Q: What does RPBE give for Si transport along the coincidence interface of Ru(0001) with TiN(111), N-terminated (matched at 16:13 surface cells, rotated by 13.9°, TiN strained by 0.3% and 0.3%) (remark: the same calculation in r2SCAN missed its lab check; an idealized interface)?
A: The E_seg relative to the most stable bulk Ru site (negative = bound) is -0.54 eV.

Task: estimate the r²SCAN result for H diffusion along the Σ7 (21-30)[0001] symmetric tilt grain boundary in hcp Ru (remark: this method missed its lab check).
Answer: E_seg relative to the most stable bulk Ru site (negative = bound) -0.30 eV